DFT results

Q: What does r2SCAN+rVV10 give for Pd2CuAl4 (R-3m)?
A: The calculated electronic band gap is 0.0 eV.

Task: estimate the HSEsol result for Ag8In8AsTe15 (C2).
Answer: calculated electronic band gap 0.0 eV

Q: What does G0W0 with spin-orbit coupling give for Ag2Al2TeSe3 (C2)?
A: The calculated electronic band gap is 2.4 eV.

Q: What does r2SCAN+rVV10 give for monoclinic terbium tin telluride Tb3SnTe2 (C2/c) (remark: 4f levels left out)?
A: The calculated electronic band gap is 0.0 eV.

Task: estimate the HSE06 result for boron oxide-I.
Answer: calculated electronic band gap 8.5 eV
In the lab, it shows a band gap of 9.0 eV (α, hexagonal).

Q: What does HSE06 give for triclinic Pt7Sn(SO4)8 (P-1)?
A: The calculated electronic band gap is 3.5 eV.

Task: estimate the HSE06 result for monoclinic Ca7NbSi2N9 (P21/m).
Answer: calculated electronic band gap 3.2 eV

Q: What does HSE06 give for monoclinic Al2Ge2O7 (C2/c)?
A: The calculated electronic band gap is 5.6 eV.

Task: estimate the r2SCAN+U+rVV10 result for Ag3V4O12 (P1).
Answer: calculated electronic band gap 0.0 eV

Task: estimate the HSE06 with spin-orbit coupling result for Lu3SbSe2 (P-3m1).
Answer: calculated electronic band gap 0.0 eV

Task: estimate the r2SCAN result for monoclinic lanthanum terbium osmium silicide LaTb18Os35Si36 (C2) (remark: 4f levels left out).
Answer: calculated electronic band gap 0.0 eV

Task: estimate the r2SCAN0 result for tetragonal barium yttrium zirconium oxide Ba16YZr7O32 (P4/mmm).
Answer: calculated electronic band gap 1.8 eV